Simulation summary

With vdW-DF2, we obtain for (benzene)(1,3-cyclohexadiene)ruthenium adsorbed on bare Mo(110) (adsorbed as the whole molecule, 0.89 per square nanometre) (remark: partly dissociated, with a bond stretched by over 18%) a shortest bond length between an Ru atom of the adsorbate and an Mo atom of the surface of 2.40 Å.